Computed values

1. Mg<sub>2</sub>Zn<sub>2</sub>SeTe<sub>3</sub> [Pm], under +2% of biaxial strain in the (001) plane ({0001} on the underlying hexagonal axes): HSE06 hybrid DFT theoretical largest energy gap near the Fermi level 1.673 eV, theoretical highest occupied to lowest unoccupied eigenvalue gap 1.673 eV
2. PtPdGe2 [Pmn21], (100) surface, 3.6 Å film: DFT (PBEsol) specific surface energy 1.03 J/m2